Calculated properties

Crystal & Space group & Functional & ΔH$_f$ [eV atom⁻¹] \\
\hline
Sr$_2$Si$_2$O$_5$(OH)$_2$·H$_2$O & Fdd2 & r2SCAN & -2.4 \\